Computed values

r2SCAN+rVV10 predicts that a surface Pd atom (bonded to 9 Pd, and to Hf of the adsorbate; level with the adsorbate-free surface's top heavy atom; one of 2 alike) beside intact adsorbed Hf(NMe2)4 on clean (111) surface of palladium (adsorption density 0.95 nm⁻²) has a Pd-Pd bond length (min) of 2.73 Å, a longest Pd–Pd bond length of 2.80 Å and a r(Pd_surf–Hf_ads) of 2.75 Å.